Relaxed structures from a DFT study of an O vacancy near the interface of amorphous HfO2 on amorphous Al2O3

They can include metastable forms and reference structures, such as a clean host or a free molecule. Learned potentials proposed many of the starting structures, and made any amorphous part.

A periodic cell (Al104Hf80O315, charge +1, net moment 1 μB), relaxed in HSE06:
499
Lattice="11 11 0 -11 11 0 0 0 23.3476" pbc="T T T"
Al 3.312 7.17 0.013
Al 3.313 18.169 0.015
O 0.759 4.524 0.146
Hf 0.049 6.559 0.234
O 0.759 15.524 0.153
Hf 0.046 17.559 0.246
Hf 1.189 9.511 0.345
Hf 1.199 20.517 0.33
Hf -6.302 13.29 0.431
Hf 4.697 13.299 0.432
O -1.324 3.076 0.505
O 3.762 5.462 0.524
O -8.587 11.187 0.518
O 2.41 11.179 0.535
O -1.322 14.071 0.51
O 3.76 16.461 0.526
O -3.857 7.271 0.598
O 7.134 7.268 0.603
Hf -2.828 12.84 0.799
Hf 8.171 12.843 0.793
Hf -6.477 9.995 0.968
Hf 4.517 9.999 0.966
O -0.932 8.239 1.148
Hf -2.922 8.947 1.08
Hf 8.065 8.947 1.075
O 1.746 7.614 1.157
O 1.742 18.623 1.158
O -0.955 19.225 1.153
O -6.576 7.825 1.33
O 4.42 7.831 1.328
O -2.407 10.983 1.473
O 8.59 10.988 1.474
O -3.538 4.986 1.571
O -3.541 15.988 1.582
O 0.998 1.952 1.675
O 1.002 12.949 1.688
O -4.678 9.823 1.796
O 6.317 9.831 1.796
Hf -5.657 5.819 1.859
Hf 5.345 5.809 1.853
O -0.817 5.648 2.006
O -6.6 12.14 1.997
O 4.398 12.154 2.001
O -5.944 14.748 1.954
O 5.057 14.757 1.958
O -0.827 16.632 2.007
Hf 0.076 3.781 2.143
Hf 0.075 14.779 2.153
O 0.859 20.889 2.332
O 0.882 9.855 2.356
O -7.59 9.93 2.62
O 3.432 9.936 2.637
O -3.94 12.755 2.617
O 7.056 12.763 2.608
Hf -8.657 11.726 2.745
Hf 2.356 11.727 2.756
Hf 2.892 7.997 3.049
O 1.634 4.413 3.057
Hf -0.34 8.33 3.15
O 1.624 15.423 3.078
Hf 2.887 18.995 3.059
Hf -0.351 19.38 3.144
O -2.554 9.022 3.162
O 8.44 9.04 3.161
Hf -2.573 5.264 3.301
O 3.896 6.277 3.316
Hf -2.569 16.264 3.316
O 3.888 17.272 3.315
Hf -3.606 10.884 3.362
Hf 7.397 10.899 3.358
O -1.454 3.49 3.525
O -4.395 6.459 3.494
O -1.465 14.484 3.525
O -4.407 17.46 3.495
O 1.183 7.185 3.697
Hf -5.71 13.629 3.662
Hf 5.294 13.637 3.659
O 1.156 18.229 3.698
O -7.52 12.82 4.133
O 3.491 12.826 4.144
O -1.587 6.949 4.192
O -1.587 17.97 4.173
O -3.898 3.971 4.335
O -3.916 14.965 4.333
O -9.745 11.856 4.442
O -2.032 11.559 4.481
O 8.964 11.578 4.488
O 1.274 11.849 4.458
Hf 2.6 5.161 4.603
O -6.494 15.228 4.606
O 4.524 15.232 4.621
Hf 2.62 16.148 4.621
Hf -3.541 7.922 4.738
Hf 7.465 7.928 4.726
O -4.635 9.744 4.724
O 6.368 9.755 4.73
O -7.771 8.542 4.933
O 3.229 8.534 4.934
O -0.234 9.147 4.98
Hf -2.614 13.506 5.043
O -0.252 20.174 4.984
Hf 8.396 13.524 5.052
O -4.549 12.562 5.157
O 6.458 12.573 5.153
Hf -0.234 11.1 5.481
Hf 10.766 11.117 5.492
O 1.897 3.518 5.576
O 1.916 14.51 5.589
Hf -5.282 16.55 5.625
Hf -5.288 5.55 5.677
O -3.253 17.042 5.745
O -3.267 6.054 5.793
O -5.242 7.583 5.866
O 5.767 7.583 5.865
Hf -6.358 9.279 6.016
Hf 4.649 9.275 5.994
O 1.321 17.054 6.041
O 1.316 6.052 6.052
Hf -0.493 7.181 6.097
O -6.828 11.262 6.094
O 4.184 11.26 6.089
Hf -8.374 12.632 6.088
Hf 2.622 12.62 6.1
O -0.944 16.088 6.128
Hf -0.478 18.181 6.071
O -0.717 2.084 6.2
O -0.954 5.085 6.151
O -2.423 8.604 6.227
O 8.568 8.6 6.225
O -0.721 13.069 6.177
O 3.805 5.878 6.446
O 3.804 16.89 6.456
O -9.602 11.033 6.832
O 1.408 11.011 6.837
O -2.9 3.167 6.923
O -2.889 14.169 6.906
Hf 0.63 4.123 7.017
O -6.659 13.809 7.005
O 4.364 13.816 7.025
Hf 0.636 15.132 7.015
Hf -5.351 12.233 7.188
Hf 5.658 12.248 7.158
O 0.906 8.202 7.33
O 0.907 19.213 7.308
O -1.103 10.622 7.41
O 9.884 10.614 7.442
Hf -2.581 5.109 7.502
O -3.274 11.814 7.517
O 7.721 11.809 7.511
O -4.73 16.003 7.507
Hf -2.576 16.107 7.473
O -4.736 4.989 7.555
Hf 2.547 6.947 7.634
Hf -3.081 9.827 7.588
Hf 7.907 9.823 7.576
Hf 2.533 17.963 7.646
O -5.12 10.11 7.683
O 5.859 10.102 7.707
O 1.611 2.433 7.836
O -7.305 8.692 7.834
O 3.697 8.683 7.825
O 1.586 13.423 7.832
O -1.419 6.926 7.874
O -1.404 17.92 7.854
Hf -1.585 1.799 8.091
Hf -1.578 12.798 8.075
O -0.936 3.8 8.433
O 1.497 5.342 8.406
Hf 0.627 9.938 8.366
O -0.933 14.806 8.416
O 1.52 16.324 8.394
Hf 0.645 20.938 8.363
Hf -6.116 15.026 8.616
O -7.127 11.783 8.683
O 3.827 11.8 8.65
Hf 4.898 14.998 8.679
O -5.002 13.358 8.928
O 5.998 13.29 8.953
O 4.13 5.916 9.29
Hf 4.228 9.97 9.346
O 4.134 16.872 9.347
O 0.01 0.825 9.374
O 8.244 9.138 9.369
O -2.607 9.232 9.379
Hf -6.718 9.915 9.42
O -0.001 11.809 9.377
O -2.628 16.478 9.531
O -2.619 5.479 9.555
Hf -8.776 12.654 9.608
Hf 2.188 12.686 9.619
O 3.18 3.528 9.683
O -8.881 10.334 9.745
O 3.176 14.508 9.698
O 2.122 10.321 9.752
Hf -1.57 7.33 9.878
O 0.005 8.677 9.94
Hf -1.586 18.312 9.858
O 2.201 18.308 9.903
O -0.05 19.701 9.913
O -2.113 2.167 10.018
O 2.24 7.301 9.976
O -5.211 8.454 10.023
O -2.118 13.172 9.995
Hf 2.158 5.219 10.281
Hf 2.188 16.245 10.29
O 5.857 10.8 10.427
O -5.154 10.94 10.434
Hf -1.419 4.058 10.535
Hf -1.409 15.047 10.514
O 0.776 3.79 10.568
O 0.794 14.787 10.554
O 5.624 14.905 10.813
O -5.389 14.993 10.782
Hf -6.451 7.129 10.886
Hf 4.471 7.088 10.89
Hf 5.629 12.813 10.889
Hf -5.406 12.892 10.877
O -0.471 6.041 11.019
O -0.482 17.04 11.005
Hf -3.756 9.599 11.073
O -7.378 8.939 11.223
O 3.753 8.94 11.15
Hf 7.357 9.663 11.163
O 3.738 12.452 11.23
Hf -0.76 0.883 11.305
Hf -0.812 11.85 11.303
O -7.289 12.512 11.253
Hf 1.51 19.883 11.341
Hf 1.534 8.901 11.351
O -2.628 7.861 11.502
O -2.601 18.888 11.523
O 1.29 1.463 11.59
O 1.293 12.453 11.586
O -2.752 11.268 11.764
O 8.261 11.308 11.782
O 3.233 5.947 12.012
O -4.853 6.46 12.016
O 6.157 6.527 11.957
O -2.751 15.43 12.029
Al -4.472 15.766 12.024
O 3.202 16.964 12.009
O -0.82 2.724 12.142
O -2.76 4.412 12.055
Al -4.489 4.713 12.065
O -0.004 10.113 12.104
O -0.827 13.708 12.109
O -0.02 21.13 12.104
Al 0.884 3.191 12.244
Al 0.878 14.179 12.227
Al -8.255 12.213 12.739
Al 2.752 12.211 12.722
O -4.535 13.071 12.694
O 6.48 13.052 12.713
Al -0.242 6.271 12.775
O 1.133 7.446 12.826
Al -0.256 17.263 12.764
O 1.103 18.447 12.818
Al -3.518 7.307 12.975
O -4.175 9.072 12.995
O 6.857 9.097 13.028
Al -3.507 18.318 12.985
O 0.682 4.791 13.106
O 0.649 15.773 13.098
O 2.147 10.449 13.192
O -8.876 10.465 13.217
Al -2.888 12.321 13.322
O 2.244 2.906 13.374
Al 8.131 12.349 13.368
O 2.247 13.906 13.355
O -1.922 6.314 13.557
Al 2.737 6.609 13.644
O -1.932 17.317 13.554
Al 2.736 17.61 13.632
O -6.755 11.643 13.655
O 4.254 11.648 13.651
O -1.173 11.734 13.661
O 9.828 11.74 13.685
O -4.422 15.626 13.817
O -4.424 4.579 13.856
Al -10.661 10.67 13.881
Al 0.34 10.667 13.869
Al -2.633 4.543 13.978
O -7.471 8.196 13.998
O 3.549 8.2 13.971
Al -2.635 15.536 13.956
Al -5.374 12.54 14.196
Al 5.628 12.543 14.216
O -2.364 2.814 14.318
Al -7.43 10.018 14.265
Al 3.582 10.023 14.262
O -2.378 13.803 14.279
O 4.37 5.878 14.468
O -3.981 11.46 14.513
O 7.027 11.471 14.545
O 4.368 16.872 14.482
Al 1.529 4.085 14.692
O -4.246 7.292 14.736
O 6.751 7.296 14.735
Al -4.173 9.696 14.66
Al 6.832 9.709 14.697
Al 1.515 15.083 14.676
O 0.864 1.198 14.897
Al -0.77 2.116 14.925
O 0.862 12.192 14.876
Al -0.788 13.11 14.899
Al -6.112 7.536 15.022
Al 4.891 7.538 15.017
O 1.953 5.837 15.086
Al -5.607 15.626 15.108
Al 5.381 15.618 15.13
O 1.941 16.833 15.07
O -0.18 9.629 15.203
O -0.188 20.631 15.212
O -0.165 3.813 15.34
O -5.829 9.494 15.284
O 5.169 9.498 15.289
O -0.177 14.801 15.333
O -5.765 13.824 15.361
O 5.218 13.811 15.389
O -2.779 9.168 15.612
O 8.223 9.164 15.633
O -2.583 5.201 15.797
O -7.944 10.799 15.779
O 3.06 10.807 15.772
O -2.588 16.193 15.787
Al -2.798 7.293 15.89
Al -2.798 18.286 15.891
O 2.405 3.19 15.995
Al -8.807 12.338 16.045
Al 2.184 12.343 16.035
O 2.391 14.191 15.985
O -1.024 7.074 16.201
O -1.026 18.067 16.2
Al -1.684 10.407 16.344
O -1.37 12.204 16.304
O 9.641 12.204 16.323
Al -0.764 5.179 16.436
Al 9.323 10.407 16.356
Al -0.767 16.17 16.429
Al 0.049 8.451 16.499
Al 0.046 19.445 16.502
O 4.316 7.348 16.678
O -6.678 7.354 16.686
Al 2.255 6.251 16.823
Al 2.249 17.247 16.809
O -5.157 15.883 16.867
O 5.847 15.885 16.877
Al -6.655 10.313 16.994
Al 4.335 10.315 17.002
Al -5.498 13.422 17.135
O 1.616 18.915 17.149
O 1.618 7.92 17.151
Al 5.501 13.412 17.158
Al -3.369 4.657 17.331
O 5.292 11.738 17.304
O -5.717 11.751 17.265
Al -3.372 15.659 17.327
O 0.709 16.494 17.349
O 0.71 5.502 17.357
O 7.244 13.848 17.361
O -3.755 13.851 17.35
O -3.639 7.168 17.486
O -3.645 18.158 17.483
O -0.65 9.7 17.623
O -2.987 10.971 17.603
O 8.011 10.972 17.605
Al -2.497 12.65 17.553
Al 8.506 12.65 17.561
O -0.649 20.692 17.632
O 2.476 12.549 17.742
Al 2.536 3.384 17.787
Al -5.377 7.638 17.814
Al 5.616 7.629 17.811
O -8.525 12.547 17.751
Al 2.531 14.387 17.778
O -1.423 4.371 17.93
O 3.184 5.178 17.898
O -1.423 15.375 17.93
O 3.184 16.177 17.884
O 5.527 9.349 18.017
O -5.461 9.359 18.022
O -8.034 10.07 18.202
O 2.955 10.075 18.2
Al 4.897 4.987 18.442
O -6.595 14.173 18.402
O 4.398 14.174 18.406
Al 4.893 15.993 18.442
Al 2.112 8.662 18.684
Al -4.106 10.243 18.706
Al 6.874 10.251 18.697
Al 2.117 19.658 18.681
O 1.166 14.545 18.948
O 1.164 3.546 18.951
Al 0.149 5.049 19.036
Al 0.15 16.046 19.031
O -1.871 2.049 19.129
O -3.384 5.125 19.068
O -1.877 13.051 19.122
O -3.387 16.123 19.066
O -5.68 6.592 19.169
O 5.316 6.586 19.168
Al -0.306 10.383 19.228
Al -8.312 11.508 19.249
Al 2.683 11.514 19.247
Al -0.303 21.377 19.234
Al -2.986 6.964 19.269
Al -2.992 17.966 19.269
O -1.264 6.862 19.503
O -3.334 8.856 19.508
O 7.646 8.859 19.499
O -1.271 17.87 19.508
Al -2.183 3.835 19.58
O -10.139 11.631 19.563
O 0.857 11.638 19.557
Al -2.184 14.836 19.578
O 0.67 8.989 19.666
O 0.677 19.984 19.669
O 3.055 7.931 19.946
O 3.056 18.926 19.947
O 1.123 6.257 19.96
O 1.119 17.254 19.96
O -4.292 11.431 20.084
O 6.703 11.431 20.087
Al 1.008 2.307 20.198
Al 1.004 13.312 20.201
O -8.241 13 20.278
O 2.755 13.001 20.278
O -5.646 15.443 20.261
O 5.35 15.447 20.257
Al 0.007 7.555 20.45
O -1.549 10.789 20.384
O 9.448 10.782 20.383
Al -7.019 14.222 20.385
Al 3.976 14.225 20.382
O -0.738 4.225 20.543
O -7.215 10.651 20.535
O 3.782 10.654 20.532
Al -2.734 12.284 20.524
Al 8.264 12.281 20.524
O -0.735 15.219 20.542
Al 0.006 18.553 20.453
Al 2.695 6.32 20.778
Al 2.69 17.32 20.781
O -3.163 14.043 20.855
O 7.833 14.041 20.852
Al -5.277 6.099 20.972
Al 5.723 6.097 20.975
O -3.732 6.984 20.995
O -3.737 17.988 20.994
O 2.991 4.545 21.12
Al -7.015 8.897 21.138
Al 3.979 8.902 21.139
O 2.986 15.545 21.122
Al -3.746 8.72 21.214
Al 7.245 8.725 21.207
Al -5.711 11.313 21.248
Al 5.282 11.319 21.248
O -5.928 13.254 21.417
O 5.067 13.258 21.414
O -5.33 9.382 21.527
O 5.663 9.387 21.536
Al -4.611 14.498 21.638
Al 6.385 14.499 21.633
O -6.674 6.978 21.712
O 4.325 6.979 21.71
O 0.493 2.426 21.909
O 0.493 13.425 21.915
Al -1.456 10.638 22.128
Al 9.542 10.634 22.126
O 0.065 8.084 22.158
O 0.063 19.084 22.164
Al -0.62 3.878 22.349
O -2.521 12.02 22.303
O 8.48 12.019 22.302
O -4.605 5.106 22.395
O 1.945 6.359 22.424
O -2.607 9.321 22.431
O 8.384 9.322 22.43
Al -0.62 14.876 22.354
O -4.602 16.106 22.4
O 1.942 17.36 22.428
O -1.555 5.54 22.721
O -1.556 16.538 22.723
O -7.869 8.98 22.78
O 3.123 8.982 22.78
Al 2.513 4.581 22.892
O -10.927 10.954 22.879
O 0.073 10.956 22.89
Al 2.51 15.58 22.896
O -5.825 11.4 23.026
O 5.165 11.408 23.026
O -8.164 13.821 23.229
O 2.832 13.819 23.233
Al 1.36 1.582 23.283
Al -3.226 5.738 23.315
Al 1.357 12.577 23.293
O -4.375 13.733 23.297
O 6.624 13.735 23.292
Al -3.224 16.736 23.325

A periodic cell (Al104Hf80O315), relaxed in HSE06:
499
Lattice="11 11 0 -11 11 0 0 0 23.3476" pbc="T T T"
Al 3.313 7.169 0.01
Al 3.311 18.17 0.015
O 0.76 4.525 0.148
Hf 0.046 6.56 0.244
O 0.759 15.524 0.152
Hf 0.047 17.559 0.245
Hf 1.195 9.516 0.331
Hf 1.191 20.514 0.337
Hf -6.304 13.294 0.432
Hf 4.7 13.296 0.436
O -1.322 3.074 0.505
O 3.761 5.46 0.519
O -8.591 11.182 0.521
O 2.411 11.185 0.52
O -1.326 14.073 0.508
O 3.761 16.462 0.524
O -3.868 7.268 0.603
O 7.144 7.269 0.601
Hf -2.832 12.841 0.797
Hf 8.171 12.844 0.799
Hf -6.485 9.999 0.966
Hf 4.519 9.998 0.967
O 1.745 7.62 1.147
O -0.955 8.225 1.148
Hf -2.936 8.948 1.077
Hf 8.07 8.95 1.076
O -0.944 19.233 1.149
O 1.744 18.62 1.156
O -6.579 7.828 1.329
O 4.421 7.825 1.327
O -2.41 10.985 1.47
O 8.593 10.989 1.469
O -3.541 4.983 1.578
O -3.542 15.983 1.581
O 1 1.951 1.678
O 1.002 12.955 1.68
O -4.686 9.83 1.794
O 6.319 9.83 1.79
Hf -5.657 5.815 1.859
Hf 5.338 5.81 1.859
O -0.827 5.631 2.003
O -6.607 12.143 1.994
O 4.397 12.141 1.996
O -5.949 14.749 1.956
O 5.055 14.753 1.961
O -0.825 16.639 2.005
Hf 0.074 3.779 2.151
Hf 0.073 14.781 2.154
O 0.861 9.877 2.331
O 0.863 20.878 2.34
O -7.587 9.932 2.623
O 3.412 9.929 2.625
O -3.954 12.755 2.603
O 7.049 12.758 2.603
Hf 2.352 11.73 2.749
Hf -8.658 11.724 2.751
O 1.625 4.421 3.069
Hf 2.881 7.99 3.05
Hf -0.356 8.371 3.145
O 1.623 15.424 3.073
Hf 2.889 18.995 3.058
Hf -0.35 19.361 3.148
O -2.568 9.033 3.159
O 8.44 9.035 3.158
Hf -2.574 5.259 3.311
O 3.883 6.267 3.312
Hf -2.577 16.263 3.319
O 3.888 17.272 3.314
Hf -3.613 10.892 3.365
Hf 7.388 10.895 3.366
O -1.461 3.481 3.524
O -4.404 6.456 3.493
O -1.464 14.488 3.528
O -4.41 17.458 3.49
O 1.153 7.216 3.678
Hf -5.711 13.627 3.663
Hf 5.297 13.633 3.67
O 1.165 18.214 3.695
O -7.519 12.817 4.134
O 3.488 12.828 4.133
O -1.598 6.958 4.172
O -1.588 17.962 4.176
O -3.906 3.962 4.336
O -3.914 14.962 4.329
O -9.743 11.849 4.448
O 1.267 11.859 4.44
O -2.038 11.571 4.477
O 8.966 11.569 4.48
Hf 2.609 5.146 4.621
O -6.487 15.226 4.61
O 4.517 15.231 4.621
Hf 2.611 16.155 4.621
Hf -3.547 7.924 4.731
Hf 7.458 7.926 4.726
O -4.635 9.748 4.728
O 6.353 9.741 4.708
O -7.771 8.545 4.93
O 3.215 8.523 4.929
O -0.259 9.173 4.97
O -0.25 20.16 4.983
O 6.461 12.552 5.146
Hf -2.615 13.513 5.052
Hf 8.389 13.51 5.055
O -4.549 12.561 5.151
Hf -0.233 11.118 5.478
Hf 10.76 11.105 5.494
O 1.9 3.502 5.576
O 1.912 14.513 5.584
Hf -5.289 16.552 5.644
Hf -5.293 5.551 5.665
O -3.257 17.039 5.748
O -3.265 6.047 5.772
O -5.241 7.585 5.866
O 5.758 7.579 5.854
O 1.297 6.052 6.028
Hf -6.361 9.279 6.021
Hf 4.632 9.267 6.003
O 1.315 17.054 6.045
O -0.961 5.069 6.134
Hf -0.517 7.17 6.076
O -6.828 11.262 6.093
O 4.177 11.252 6.073
Hf -8.38 12.617 6.092
Hf 2.632 12.625 6.096
O -0.946 16.086 6.142
Hf -0.487 18.178 6.085
O -0.724 2.071 6.199
O -2.427 8.59 6.225
O 8.56 8.601 6.223
O -0.721 13.081 6.18
O 3.798 16.899 6.445
O 3.8 5.873 6.453
O -9.601 11.013 6.83
O 1.405 11.023 6.82
O -2.904 3.153 6.922
O -2.895 14.172 6.912
Hf 0.626 4.104 7.014
O -6.659 13.813 7.004
O 4.356 13.798 7.022
Hf 0.638 15.123 7.022
Hf -5.357 12.239 7.196
Hf 5.64 12.216 7.194
O 0.87 8.213 7.286
O 0.9 19.207 7.318
O -1.111 10.629 7.402
O 9.883 10.607 7.423
O -4.74 4.984 7.533
Hf -2.586 5.095 7.491
O -3.282 11.822 7.519
O 7.714 11.79 7.527
O -4.726 16.01 7.521
Hf -2.576 16.107 7.488
Hf 2.491 6.962 7.621
Hf -3.086 9.833 7.572
Hf 7.903 9.804 7.598
Hf 2.533 17.963 7.65
O -5.124 10.113 7.679
O 5.865 10.076 7.676
O 1.601 2.405 7.837
O -7.308 8.696 7.833
O 3.679 8.673 7.811
O 1.608 13.418 7.833
O -1.42 6.901 7.862
O -1.421 17.924 7.86
Hf -1.595 1.788 8.097
Hf -1.578 12.793 8.084
O -0.935 3.799 8.43
O 1.593 5.255 8.352
Hf 0.633 9.942 8.352
O -0.926 14.796 8.421
O 1.512 16.329 8.399
Hf 0.631 20.94 8.372
Hf -6.125 15.035 8.618
O -7.121 11.788 8.683
O 3.869 11.756 8.651
Hf 4.903 14.993 8.677
O 6.007 13.303 8.946
O -5.007 13.371 8.929
O 4.142 16.864 9.336
O -0.028 0.806 9.382
O 4.173 5.926 9.357
O -2.652 9.219 9.359
O 8.339 9.18 9.39
Hf -6.725 9.919 9.423
Hf 4.281 9.873 9.395
O 0.005 11.801 9.363
O -2.641 5.472 9.538
O -2.608 16.461 9.547
Hf 2.246 12.634 9.599
Hf -8.777 12.657 9.616
O 3.205 3.508 9.697
O -8.884 10.344 9.743
O 2.123 10.299 9.74
O 3.179 14.497 9.69
O 2.048 7.27 9.818
Hf -1.608 7.33 9.863
O -0.069 8.717 9.904
Hf -1.571 18.305 9.873
O 2.246 18.303 9.913
O -0.013 19.674 9.919
O -2.137 2.188 10.008
O -5.23 8.458 10.023
O -2.112 13.166 9.999
Hf 2.217 5.264 10.274
Hf 2.199 16.228 10.287
O -5.153 10.948 10.427
O 5.869 10.856 10.388
Hf -1.42 4.072 10.531
Hf -1.389 15.031 10.525
O 0.79 3.858 10.575
O 0.789 14.802 10.568
O 5.632 14.918 10.798
O -5.366 14.989 10.806
Hf -6.474 7.134 10.876
Hf 4.688 7.101 10.899
Hf 5.665 12.814 10.893
Hf -5.422 12.897 10.872
O -0.535 6.069 11.036
O -0.465 17.037 11.014
O 3.644 8.829 11.133
Hf -3.766 9.604 11.071
Hf 7.28 9.576 11.105
O -7.383 8.956 11.233
O 3.767 12.461 11.233
Hf -0.821 0.872 11.311
Hf 1.506 8.824 11.281
Hf -0.78 11.821 11.296
O -7.297 12.491 11.258
Hf 1.51 19.892 11.351
O -2.659 7.864 11.494
O -2.583 18.862 11.524
O 1.276 1.477 11.58
O 1.324 12.446 11.561
O -2.732 11.251 11.762
O 8.208 11.319 11.778
O 3.219 6.038 11.975
O -4.876 6.463 12.021
O 6.236 6.465 12.026
O 3.201 16.95 12.014
O -0.828 2.731 12.114
O -2.767 4.43 12.058
Al -4.5 4.717 12.067
O 0.027 10.101 12.101
O -0.803 13.671 12.113
O -2.708 15.402 12.063
Al -4.43 15.704 12.067
O -0.022 21.131 12.102
Al 0.875 3.209 12.226
Al 0.896 14.159 12.223
Al -8.273 12.223 12.737
Al 2.773 12.199 12.714
O -4.525 13.065 12.684
O 6.472 13.092 12.734
Al -0.271 6.278 12.783
O 1.108 7.446 12.824
Al -0.239 17.251 12.768
O 1.112 18.444 12.824
Al -3.541 7.311 12.971
O -4.193 9.077 12.995
O 6.897 9.077 13.041
Al -3.456 18.314 13.011
O 0.638 4.792 13.123
O 0.657 15.756 13.105
O -8.88 10.469 13.217
O 2.155 10.481 13.237
Al -2.868 12.305 13.318
Al 8.115 12.343 13.35
O 2.235 2.925 13.362
O 2.252 13.886 13.365
O -1.951 6.336 13.574
Al 2.737 6.635 13.618
O 4.283 11.634 13.641
O -1.904 17.307 13.575
Al 2.733 17.607 13.631
O -6.762 11.655 13.657
O -1.161 11.708 13.674
O 9.826 11.747 13.671
O -4.433 4.585 13.864
Al -10.667 10.674 13.872
Al 0.364 10.654 13.871
O -4.393 15.578 13.855
Al -2.643 4.544 13.974
O -7.472 8.197 14.001
O 3.552 8.211 13.996
Al -2.604 15.518 13.986
Al -5.368 12.541 14.186
Al 5.633 12.549 14.218
O -2.364 2.816 14.305
Al -7.431 10.024 14.261
Al 3.592 10.031 14.274
O -2.362 13.779 14.288
O 4.39 5.873 14.45
O -3.981 11.455 14.508
O 4.361 16.866 14.492
O 7.028 11.477 14.553
Al 1.52 4.097 14.683
O -4.262 7.302 14.74
Al -4.177 9.691 14.661
Al 6.844 9.713 14.692
Al 1.514 15.079 14.676
O 6.768 7.278 14.755
O 0.864 1.202 14.885
Al -0.775 2.121 14.914
O 0.861 12.189 14.906
Al -0.776 13.092 14.908
Al -6.119 7.533 15.023
Al 4.902 7.531 15.016
O 1.968 5.845 15.071
Al -5.604 15.617 15.114
Al 5.374 15.611 15.14
O 1.937 16.834 15.072
O -0.17 9.621 15.209
O -0.189 20.637 15.21
O -5.834 9.5 15.291
O 5.187 9.495 15.303
O -0.177 14.798 15.341
O -0.165 3.808 15.354
O -5.768 13.808 15.372
O 5.217 13.798 15.413
O -2.775 9.164 15.605
O 8.225 9.168 15.647
O -2.583 5.199 15.799
O -7.941 10.808 15.778
O 3.101 10.838 15.786
O -2.571 16.182 15.805
Al -2.795 7.285 15.875
Al -2.794 18.294 15.909
O 2.403 3.196 15.986
Al -8.809 12.346 16.036
Al 2.193 12.353 16.04
O 2.396 14.2 15.99
O -1.022 7.069 16.203
O -1.025 18.071 16.216
Al -1.678 10.4 16.339
O -1.364 12.196 16.316
O 9.645 12.209 16.319
Al -0.759 5.179 16.437
Al 9.325 10.414 16.359
Al -0.758 16.17 16.439
Al 0.052 8.444 16.503
Al 0.049 19.451 16.501
O -6.691 7.348 16.687
O 4.314 7.33 16.675
Al 2.274 6.256 16.81
Al 2.263 17.252 16.808
O -5.154 15.879 16.871
O 5.846 15.889 16.883
Al -6.657 10.312 16.993
Al 4.348 10.318 17.016
Al -5.495 13.411 17.144
O 1.617 18.918 17.149
O 1.623 7.92 17.152
Al 5.512 13.4 17.18
Al -3.37 4.668 17.334
O 0.723 5.503 17.349
O -5.707 11.739 17.306
Al -3.372 15.656 17.333
O 5.326 11.724 17.375
O -3.752 13.847 17.357
O 7.251 13.855 17.369
O 0.721 16.495 17.353
O -3.638 7.164 17.478
O -3.646 18.156 17.492
O -0.652 9.692 17.627
O -2.99 10.965 17.598
O 8.021 10.982 17.611
Al -2.496 12.642 17.555
Al 8.517 12.659 17.562
O -0.642 20.699 17.632
O -8.524 12.551 17.743
O 2.491 12.557 17.748
Al 2.534 3.389 17.778
Al -5.379 7.629 17.807
Al 5.612 7.62 17.809
Al 2.536 14.394 17.781
O -1.413 4.383 17.938
O 3.188 5.174 17.894
O -1.405 15.378 17.947
O 3.189 16.178 17.892
O -5.472 9.348 18.017
O 5.52 9.335 18.024
O -8.039 10.072 18.199
O 2.954 10.077 18.2
Al 4.897 4.982 18.443
O -6.594 14.169 18.403
O 4.405 14.175 18.415
Al 4.898 15.992 18.45
Al 2.113 8.663 18.685
Al -4.126 10.252 18.693
Al 6.858 10.272 18.686
Al 2.115 19.66 18.681
O 1.167 3.546 18.949
Al 0.158 5.049 19.028
O 1.173 14.545 18.954
Al 0.156 16.042 19.031
O -1.863 2.058 19.132
O -3.381 5.131 19.071
O -1.875 13.048 19.124
O -3.381 16.124 19.069
O -5.678 6.592 19.169
O 5.311 6.581 19.167
Al -0.306 10.382 19.228
Al -8.313 11.512 19.243
Al 2.686 11.516 19.248
Al -0.302 21.38 19.235
Al -2.989 6.974 19.266
Al -2.992 17.977 19.269
O -1.269 6.88 19.507
O -3.35 8.863 19.499
O 7.645 8.877 19.491
O -1.275 17.885 19.514
Al -2.178 3.844 19.583
O -10.138 11.635 19.557
O 0.857 11.639 19.552
Al -2.179 14.836 19.581
O 0.675 8.992 19.671
O 0.679 19.989 19.672
O 3.058 7.933 19.945
O 3.055 18.927 19.944
O 1.123 6.262 19.955
O 1.117 17.256 19.962
O -4.296 11.431 20.084
O 6.706 11.438 20.092
Al 1.007 2.31 20.198
Al 1.005 13.311 20.203
O -8.242 13 20.276
O 2.756 12.999 20.286
O -5.645 15.442 20.261
O 5.351 15.45 20.263
O -1.55 10.786 20.383
O 9.453 10.79 20.387
Al -7.02 14.222 20.383
Al 3.977 14.225 20.387
O -0.731 4.231 20.545
Al 0.008 7.558 20.453
O -7.217 10.652 20.531
O 3.786 10.655 20.53
Al -2.736 12.282 20.523
Al 8.267 12.287 20.524
O -0.732 15.219 20.547
Al 0.006 18.558 20.455
Al 2.695 6.322 20.776
Al 2.69 17.321 20.78
O -3.163 14.041 20.852
O 7.836 14.047 20.851
Al -5.274 6.102 20.975
Al 5.726 6.099 20.972
O -3.734 6.992 20.993
O -3.742 18 20.984
O 2.989 4.545 21.116
Al -7.019 8.899 21.137
Al 3.985 8.902 21.137
O 2.986 15.546 21.121
Al -3.752 8.728 21.206
Al 7.249 8.738 21.198
Al -5.716 11.317 21.247
Al 5.286 11.321 21.25
O -5.929 13.255 21.414
O 5.07 13.26 21.417
O -5.336 9.386 21.53
O 5.665 9.391 21.534
Al -4.611 14.499 21.634
Al 6.388 14.502 21.637
O -6.675 6.979 21.71
O 4.327 6.978 21.708
O 0.493 2.426 21.909
O 0.494 13.425 21.915
Al -1.46 10.636 22.128
Al 9.541 10.641 22.131
O 0.065 8.086 22.162
O 0.067 19.086 22.165
O -2.524 12.019 22.301
O 8.479 12.025 22.302
Al -0.618 3.88 22.353
O -4.6 5.109 22.396
O 1.944 6.359 22.421
O -2.616 9.323 22.429
O 8.386 9.326 22.426
Al -0.62 14.877 22.356
O -4.593 16.109 22.391
O 1.943 17.359 22.426
O -1.556 5.541 22.722
O -1.555 16.539 22.722
O -7.874 8.981 22.778
O 3.13 8.982 22.776
Al 2.511 4.581 22.889
O -10.928 10.959 22.884
O 0.071 10.955 22.881
Al 2.511 15.582 22.895
O -5.831 11.405 23.024
O 5.168 11.408 23.026
O -8.167 13.82 23.226
O 2.837 13.823 23.232
Al 1.356 1.578 23.286
Al -3.224 5.737 23.324
Al 1.361 12.583 23.289
O -4.378 13.736 23.293
O 6.624 13.737 23.294
Al -3.222 16.735 23.329
